Simulation summary

## GaAlIn2O6 in Cm, monoclinic
r²SCAN results
calculated min. direct gap: 2.869 eV